Computed values

Crystal, System, Functional, Remark, Result
a-In-Zn-O (cation ratio In:Zn = 1:3), "O atom (bonded to 2 In and 2 Zn; 3.14 Å from the defect) at an O vacancy holding one H (charge -1; as H on metal; the missing O was bonded to 1 In and 3 Zn; nearest metals In at 1.5 Å, Zn at 1.8 Å, Zn at 1.9 Å, Zn at 2.2 Å and In at 3.3 Å)", r²SCAN, "not checked against measurements; a learned potential made the glass; it may ionize in a larger cell; metals trap two of the electrons, and in HSE06 such forms are almost never as stable as charge +1; without the cell's charged background, about 0.2 eV higher per unit of positive charge; with the core hole its sign may differ", "ΔEB(O 1s, initial state) with respect to the pristine-film O average -0.01 eV; initial-state O 1s core-level binding energy shift relative to the same atom in the defect-free structure 0.12 eV"
beta-Ga2O3, "pair made of a H interstitial and a Li substitutional on Ga (H_i–Li_Ga), charge +1, spin 1, on the Ga site with 4 O at a mean 1.84 Å, about Cs symmetry, nucleus: Ga with 6 O at 1.93 to 2.07 Å, 2.0 Å from the atom with the most spin, mean of 2 alike", r2SCAN on HSE06 geometries, the isotropic part lacks core polarization; in a test radical the isotropic part was over 25% off the all-electron value, A_iso(⁶⁹Ga) -30.7 MHz; axial hyperfine coupling constant b of ⁶⁹Ga (with A∥ = a + 2b) -0.29 MHz